Computed values

When Sc2BiAlO6 in Cm, monoclinic is calculated with PBE, the computed direct band gap is 2.258 eV. We ran LAK on CdMnO2 in R-3m, rhombohedral (+2.25% (0001) biaxial strain) (remark: not the ground state) and found that its computed band gap is 0.0 eV. We ran LDA (VWN) on γ-nickel and found that its net spin moment is 0.6 μB/atom. When it is measured, the saturation moment per atom is 0.604 μB (fcc, 0 K). When BaGdSi4 in Immm, orthorhombic (+1% (010) biaxial strain) is calculated with PBEsol, the V/N is 22 Å³/atom.